First-principles data

| Formula | Space group | Theory | Result |
|---|---|---|---|
| wurtzite GaAs | P6$_{3}$mc | the study of doping limits (r2SCAN+rVV10, against HSE06's band edges) | p-type doping limit relative to the valence band maximum -1.08 eV; n-type doping limit below the conduction band minimum -0.13 eV |
| Bi2P3N7 | P-421m | the study of doping limits (r2SCAN, against HSE06's band edges) | p-type doping limit relative to the valence band maximum 0.52 eV |